DFT results

r2SCAN+rVV10 run on M-phase (P21/c) ZrO2 (-111) film with 5 layers of metal ions and vacuum on both sides, clean surface (remark: not checked against measurements) finished: average Bader charge per cation in cation layer 1 from each surface, both sides averaged = 2.64 e, average Bader charge per cation in cation layer 2 from each surface, both sides averaged = 2.68 e, average Bader charge per cation in cation layer 3 from each surface, both sides averaged = 2.67 e
r2SCAN+rVV10 run on substrate-free HfO2 film with a thickness of 8 cation layers, cut parallel to the (101) plane of the polar Pca21 crystal, c as the polar axis, uptake of 3 H2O per surface in a 36 Å² cell (remark: not checked against measurements; it may have no barrier to the lower form; only metastable) finished: average Bader charge per cation in cation layer 1 from the P+ surface = 2.64 e, average Bader charge per cation in cation layer 2 from the P+ surface = 2.65 e, average Bader charge per cation in cation layer 3 from the P+ surface = 2.66 e, average Bader charge per cation in cation layer 4 from the P+ surface = 2.66 e, average Bader charge per cation in cation layer 5 from the P+ surface = 2.67 e, average Bader charge per cation in cation layer 6 from the P+ surface = 2.66 e
r2SCAN+rVV10 run on a free-standing (001) film of 6 cation layers cut from monoclinic (P21/c) Hf0.5Zr0.5O2, Hf and Zr in alternate planes, at -3% biaxial strain, bare (remark: not checked against measurements) finished: ⟨q_Bader⟩ of cations in cation layer 1 (numbered from the higher-E_vac side) = 2.59 e, ⟨q_Bader⟩ of cations in cation layer 2 (numbered from the higher-E_vac side) = 2.65 e, ⟨q_Bader⟩ of cations in cation layer 3 (numbered from the higher-E_vac side) = 2.65 e, ⟨q_Bader⟩ of cations in cation layer 4 (numbered from the higher-E_vac side) = 2.65 e, ⟨q_Bader⟩ of cations in cation layer 5 (numbered from the higher-E_vac side) = 2.65 e, ⟨q_Bader⟩ of cations in cation layer 6 (numbered from the higher-E_vac side) = 2.58 e